DFT results

Task: estimate the DFT (r2SCAN) result for Pd13Al5 [C2/m, monoclinic].
Answer: states at the Fermi level per eV per atom of its element (Pd 4d) 0.18 and states at the Fermi level per eV per atom of its element (Al 3p) 0.22

Q: What does DFT (r2SCAN) give for PdSn3 [Cmcm, orthorhombic]?
A: The electrons per atom (filled shells, Pd 4d) is 9.3, the band centre from the Fermi level (filled shells, Pd 4d) is -3.46 eV, the electrons per atom (filled shells, Sn 5s) is 1.6, the band centre from the Fermi level (filled shells, Sn 5s) is -6.73 eV, the electrons per atom (filled shells, Sn 5p) is 2.3 and the band centre from the Fermi level (filled shells, Sn 5p) is -3.53 eV.

Task: estimate the r2SCAN+rVV10 result for Y5Te3 [P63/mcm].
Answer: electrons per atom (filled shells, Y 4d) 2.4, band centre from the Fermi level (filled shells, Y 4d) -2.21 eV, electrons per atom (filled shells, Te 5s) 1.6, band centre from the Fermi level (filled shells, Te 5s) -13.01 eV, electrons per atom (filled shells, Te 5p) 4.3 and band centre from the Fermi level (filled shells, Te 5p) -4.82 eV

Task: estimate the r2SCAN+rVV10 result for CsK2CdCl5 [Immm, orthorhombic].
Answer: field gradient Vzz (Cs) 4.77 ×10²¹ V/m², field gradient's asymmetry (Cs) 0.44, quadrupole coupling size (Cs) 0.396 MHz, highest NQR line (Cs) 0.083 MHz, field gradient Vzz (K) -1.27 ×10²¹ V/m² and field gradient's asymmetry (K) 0.28

Task: estimate the DFT (r2SCAN) result for Y3Mg3Au2Al [P-62m].
Answer: volume 23.0 Å³ per atom

Q: What does DFT (r2SCAN) give for FeGa2Se3S [P1, triclinic]?
A: The electron density of states mass is 3.0 m_e, the effective density of conduction states at 300 K is 1.3e+20 per cm³, the distance to the next conduction band of its spin is 0.45 eV, the hole mass is 5.3 m_e, the hole density of states mass is 8.1 m_e and the effective density of valence states at 300 K is 5.7e+20 per cm³.

Q: What does DFT (r2SCAN) give for Y5AuZn2 [I4/mcm, tetragonal]?
A: The energy of formation is -0.42 eV per atom.

Task: estimate the DFT (r2SCAN) result for BaCa6Mg2 [P4/mmm, tetragonal].
Answer: quadrupole coupling size (Mg) 3.36 MHz and highest NQR line (Mg) 1.01 MHz